CH3CH(CH3)OH* → CH3C(CH3)OH* + H* on Rh(111) by harmonic transition-state theory on optB88-vdW//rev-vdW-DF2 (remark: the same calculation in rev-vdW-DF2 missed its lab check on barriers) => log10 of the forward rate constant in s⁻¹ at 200 °C 4.7, log10 of the forward rate constant in s⁻¹ at 300 °C 6.1, log10 of the forward rate constant in s⁻¹ at 400 °C 7.1, log10 of the backward rate constant in site⁻¹ s⁻¹ at 300 °C and unit coverages 5.6, common logarithm of the reaction probability per molecule striking the surface from the gas at 300 °C -3.0
bare AlN(10-10), reacted InMe3 (split into CH3In (on N) and 2 × CH3 (on Al)), coverage 1.08 per nm² by r²SCAN on r²SCAN+rVV10 geometries (remark: other products may be lower) => vacuum level (VL) shift due to the adsorbate, referenced to the adsorbate-free surface -0.42 eV
Ir(C2H4)2(acac)/B2H6 thermal ALD process for Ir on Ir(111), doses: 10 Pa for 2 s then 100 Pa for 10 s, with 5 s purges, acac: acetylacetonate by a mean-field microkinetic model on RPBE//rev-vdW-DF2 (worse than guessing on published processes) (remark: this model missed its lab check; the model has no sink for the precursor's carbon, so any that stays limits growth; saturation is unsure, as dense layers rebuild the surface; no growth of Ir, with solid B favoured; that may be false, as this functional puts deposition too far uphill) => net Ir gain per ALD cycle at a substrate temperature of 100 °C 0.00 atoms/nm², net Ir gain per ALD cycle at a substrate temperature of 200 °C 0.00 atoms/nm², net Ir gain per ALD cycle at a substrate temperature of 300 °C 0.00 atoms/nm², net Ir gain per ALD cycle at a substrate temperature of 400 °C 0.00 atoms/nm²
gas-phase reaction Zn(nacnac)2 → Zn(nacnac) + nacnac, nacnac: N,N'-dimethyl-2,4-pentanediiminato by ωB97M(2)//PBE0-D3(BJ) (remark: not checked against measurements) => bond dissociation enthalpy at 298 K 411.9 kJ mol⁻¹
gas-phase reaction Ru(CO)4(OH2) → Ru(CO)3(OH2) + CO by CCSD(T)//PBE0-D3(BJ) => bond dissociation enthalpy at 298 K 90.7 kJ mol⁻¹
gaseous CuH2, name: copper dihydride by B2GP-PLYP-D3(BJ)//ωB97X-D3(BJ) (remark: not checked against measurements) => ionisation energy (vertical) 9.25 eV, VDE (anion) 3.29 eV
gas-phase reaction MoOF4 + Si(OCH3)(OSiH3)3 → MoO(CH3O)F3 + SiF(OSiH3)3, second reactant: a molecular model of a methoxy group; surface modeled: silica by transition-state theory with Eckart tunneling on PW6B95-D3(BJ)//ωB97X-D3(BJ) (remark: not checked against measurements; overstated, as the saddle lies below the reactants) => log10 rate constant (cm3 molecule-1 s-1, 100 °C, high-P limit) -17.0, log10 rate constant (cm3 molecule-1 s-1, 200 °C, high-P limit) -17.0, log10 rate constant (cm3 molecule-1 s-1, 300 °C, high-P limit) -16.9, log10 rate constant (cm3 molecule-1 s-1, 400 °C, high-P limit) -16.9
OSG (SiCOH) with one methyl group per Si atom (modeled as Si22C22O33H66), reaction Si-CH3 + H2 → Si-H + CH4 of one molecule with one Si-CH3 bond, site selected as typical, Si–C distance 1.85 Å, first shell of 3 O and 1 C for the attacked Si, 3 H and 1 Si for the leaving C, Si–C–neighbor angles 110°, 111°, 112° by r²SCAN+rVV10 (remark: the glass is a bond-switching model) => zero-point vibrational energy correction for the pre-reactive complex with respect to the separated molecule and glass 0.07 eV, zero-point energy correction to the energy of reaction (from the gas-phase molecule and the empty glass, with the by-product released as free gas) 0.19 eV
amorphous-phase Al3O3N, one H2O molecule, most favorable site in one cell, center to nearest glass atom 2 Å before insertion, shortest contact after insertion 1.42 Å for H–O, no thermal motion by r²SCAN+rVV10 (remark: a learned potential made the glass; bonds of the glass change; for the intact gas, which may also react with the glass) => 7th highest harmonic frequency of the guest (host atoms fixed) 590 cm^-1, 8th highest harmonic frequency of the guest (host atoms fixed) 410 cm^-1, 9th highest harmonic frequency of the guest (host atoms fixed) 290 cm^-1
gaseous NbOCl2, name: dichlorooxoniobium by PBE0-D3(BJ)//ωB97X-D3(BJ) (remark: not checked against measurements) => ionisation energy (vertical) 9.05 eV, adiabatic ionization energy 8.63 eV, electron affinity (vertical) 1.79 eV
amorphous InGaZnO4 with a low mass density of 5.24 g cm⁻³, O atom (bonded to 2 In and 1 Zn; 2.52 Å from the defect) at interstitial H (charge -1; as a hydroxyl; nearest metals Zn at 2.5 Å, In at 2.7 Å, Zn at 2.7 Å, Ga at 3.0 Å and Zn at 3.2 Å) by LAK on r²SCAN geometries (remark: such values missed their lab check; a learned potential made the glass; metals trap two of the electrons, and in HSE06 such forms are almost never as stable as charge +1; includes a lasting rearrangement of the glass) => ¹⁷O quadrupole coupling C_Q (eQV_zz/h) 4.30 MHz
gas-phase dissociative ionization e⁻ + SnH2(OMe2) → SnH(OMe2) + H⁺ + 2 e⁻ by B2GP-PLYP-D3(BJ)//ωB97X-D3(BJ) (remark: not checked against measurements) => thermochemical threshold E_th(0 K) 16.24 eV
gaseous RhHCl2 by r²SCAN-D4//ωB97X-D3(BJ) => E(singlet) − E(triplet) 26.8 kJ mol⁻¹
fcc Ir(111) / 1 atomic plane of hcp Ti(0001) / fcc Ir(111) junction, stack listed bottom to top, 16:13:16 surface unit cells, maximum strain 1.8%, twist between close-packed rows of successive crystals 14° then 14°, leads twinned by PBEsol + Landauer transport (remark: the same calculation in r2SCAN missed its lab check on sharp joins of pure metals; an idealized interface; a layer is distorted or partly rebuilt) => AR 0.920 fΩ m², mean electron reflectivity 63.8 %, Landauer–Büttiker conductance per unit area 0.6940 ×10¹⁵ S/m²
gas-phase dissociative ionization e⁻ + In(MeCp)Me → InMe⁺ + MeCp + 2 e⁻ by ωB97M-V//ωB97X-D3(BJ) (remark: not checked against measurements) => thermochemical threshold E_th(0 K) 8.48 eV
cubic boron arsenide, hydrogen in an interstitial position next to hydrogen in an interstitial position, charge 0, C3v symmetry, local vibrational mode: the 3rd highest of 6, a bend or wag of H across its bond to B, 2-fold degenerate by PBEsol at r²SCAN's lattice (remark: the cell may be too small) => harmonic frequency calculated in the 64-atom host supercell with one k-point 1049 cm^-1
anatase TiO2 with 2 Sc for Ti and 2 Ta for Ti in 8 formula units, lowest arrangement found, stress-free, space group P-1, the ideal anatase cell's axes a ≤ b by PBEsol on r²SCAN+rVV10 geometries (remark: not checked against measurements) => mean Born dynamical charge of tantalum in the a direction 6.04 e, mean tantalum dynamical effective charge along the b axis 6.17 e, mean cc component of the Born effective charge tensor of Ta 6.64 e, mean Born dynamical charge of oxygen in the a direction -2.91 e, mean oxygen dynamical effective charge along the b axis -2.95 e, mean cc component of the Born effective charge tensor of O -2.63 e
gas-phase reaction Hf(NHiPr)(NMe2)3 → Hf(NMe2)3 + NHiPr by r²SCAN-D4//PBE0-D3(BJ) (remark: not checked against measurements) => bond dissociation enthalpy at 298 K 395.3 kJ mol⁻¹
Si(OH)3-OB(OH)2 + HF2⁻ reaction in water (Si–O cleavage, borosilicate glass cluster model), associative attack at 1 molar etchant, with 3 more water molecules included explicitly by PBE0-D3(BJ)/SMD//B3LYP-D4 (remark: this method missed its lab check; the change with temperature is unreliable) => decadic logarithm of the Eyring–Polanyi rate per bond in s⁻¹ at 80 °C with etchant at 1 mol dm⁻³ 5.3
hafnium oxide (space group Pca21, #29), Br(i) migration, path: the lowest for long-range travel along one line, charge +1 by GGA-PBEsol (remark: a rival form or path lies close; not checked against measurements) => volume of migration, defined as +∂E_m/∂p -1.6 Å^3, rate of change of the diffusion barrier with equibiaxial tensile strain in the (001) plane 117 meV/%, strain coefficient of the migration energy under uniaxial tension along [100] 61 meV/%
gaseous Si(iPr)Cl3, name: trichloro(isopropyl)silane by ωB97X-D3(BJ) => central atom–ligand distance d(Si–C) 1.853 Å, central atom–ligand distance d(Si–Cl) 2.038 Å, C–Si–Cl valence angle 111 degrees, angle Cl-Si-Cl 108 degrees
amorphous SiC:H with a hydrogen content of 42 at.% (simulation cell Si40C44H60), one H2O molecule by r²SCAN+rVV10 (remark: not checked against measurements; the glass is a bond-switching model) => ΔE_sol (free gas → lowest-energy site, negative if exothermic, median over 5 cells) -0.44 eV, solution energy E_sol including ZPE at the lowest-energy site (vs. the free gas, negative = bound, median of 5 cells) -0.39 eV
TiN(100)-supported Al_4 cluster (bare support), lowest-energy structure found, unreacted with the surface by r²SCAN+rVV10 (remark: this method missed its lab check) => energy released per atom when isolated adatoms aggregate into the cluster (positive if exothermic) 0.60 eV, detachment energy of one atom to an isolated adatom 1.04 eV, ΔE per atom relative to bulk metal 0.29 eV, binding energy per atom relative to free atoms (positive = bound) 3.45 eV, energy required to break up into separate 2- and 2-atom clusters on the surface 0.79 eV
zinc-blende silicon carbide, carbon vacancy next to an oxygen-on-carbon substitution, 3C polytype, charge +1, spin 1/2, about Cs symmetry, nucleus: Si with 4 C at 1.88 to 1.89 Å, 3.05 Å from the atom with the most spin, mean of 2 alike by PBEsol on HSE06 geometries (remark: the isotropic part lacks core polarization) => ²⁹Si Fermi contact term -13.4 MHz, axial spin-dipolar term b of the ²⁹Si A-tensor (A∥ = a_iso + 2b) -2.06 MHz
He + Ag system (two neutral atoms in free space), head-on approach along the lowest potential curve found, at the stated c.m. energy by scalar-relativistic LDA (remark: not checked against measurements) => apsis of the collision at 1 eV 1.625 Å, apsis of the collision at 3 eV 1.366 Å, apsis of the collision at 10 eV 1.106 Å, apsis of the collision at 30 eV 0.875 Å, apsis of the collision at 100 eV 0.630 Å, apsis of the collision at 300 eV 0.4433 Å
S substituting for Si at the coincidence interface of tetragonal MoSi2(110) with Ti(0001), 0.71 nm² of interface per solute atom, supercell with 4:9 surface cells, rotation angle 0.1°, in-plane strains in Ti of 2.8% and 2.5% by r²SCAN (remark: not checked against measurements; an idealized interface, with no sites tried inside the Ti; a lower structure may exist; a lower, rearranged form isn't counted; the conductor would break within itself first) => free-surface segregation energy from a substitutional site in bulk MoSi2 (negative if bound) (solute on the Ti fracture surface) -4.27 eV
the gas-phase dissociative ionization e⁻ + LaCp3 → LaCp2⁺ + Cp + 2 e⁻ by PBE0-D3(BJ)//ωB97X-D3(BJ) (remark: not checked against measurements) => thermochemical threshold E_th(0 K) 8.70 eV
appearance of N⁺ from gaseous C2N2 under electron impact (co-products: NCC + 2 e⁻), parent molecule: cyanogen by r²SCAN-D4//ωB97X-D3(BJ) => thermochemical threshold E_th(0 K) 23.25 eV
fragmentation pathway [MoH(CO)2]⁺ → Mo(CO)2 + [H]⁺ (gas phase) by ωB97M-V//ωB97X-D3(BJ) (remark: not checked against measurements; a ground state's spin is unsure) => dissociation energy (T = 0 K) 9.02 eV
ZnBr2* → ZnBr* + Br* on Mo(110) by rev-vdW-DF2 (remark: this method missed its lab check; no saddle, as the path falls straight to the products; a reactant or product has no intact minimum) => E_max(proposed path) − E(gas-phase reactant) -2.76 eV
(2×2)-O/Ru(0001) (0.25 ML, hcp hollow), surface O atom (bonded to H and 2 Ru; 0.5 Å above the adsorbate-free surface's top heavy atom) beside the adsorbed product of the step H2S → SH* + H* (H2S dissociates at a bond to H), adsorption density 0.99 nm⁻² by r²SCAN ΔSCF on r²SCAN+rVV10 geometries (remark: the product may have lower forms) => binding energy of the O 1s photoemission line (zero at the Fermi level, calibrated using one measured line) 530.62 eV
splitting in aqueous solution, by the F⁻ anion with the NH4⁺ cation, of the Si–N bond in the Si(NH2)2F-NHSiH3 cluster used to model silicon nitride, microsolvated by 3 additional H2O, c(preassociated etchant) = 1 mol/L, associative path by ωB97M-V/SMD//B3LYP-D4 (remark: this method missed its lab check) => ΔG_RC relative to isolated reactants (T = 25 °C) 21.4 kJ mol⁻¹, first transition-state free energy referenced to the reactants at infinite separation (silicon–fluorine bond formation, 25 °C) 31.5 kJ mol⁻¹, relative free energy ΔG of the adduct IM1 at 25 °C (separated reactants taken as zero) 7.3 kJ mol⁻¹, Gibbs energy ΔG of transition state 2 (transfer of hydrogen) relative to the infinitely separated reactants at 25 °C 29.6 kJ mol⁻¹, free energy of intermediate 2 (an adduct) with respect to the isolated reactants at 25 °C 19.7 kJ mol⁻¹, Gibbs free energy change from the isolated reactants to transition state 3 (silicon–nitrogen bond scission) at 25 °C 24.6 kJ mol⁻¹